First-principles data

The (001) surface of V2MoO6 in P42/mnm (8.2 Å film) was studied in hybrid DFT (HSE06), where its electronic density of states near the Fermi level (within about 0.2 eV) equals 0.359 states/eV per atom.
Au2KAsSe4 in I222 was studied in PBE0, where its median ħω of optical transitions equals 5.925 eV.
Within DFT (r2SCAN), neutral interstitial C (C_i) in Ga7ZnCa2 in P-4m2 (pure-element reservoirs, 30-atom supercell) is found to have a formation energy E_f of 2.71 eV.
Sn3Ge5 in Fmm2 was studied in BEEF-vdW, where its electronic density of states near the Fermi level (within about 0.4 eV) equals 0.089 states/eV per atom.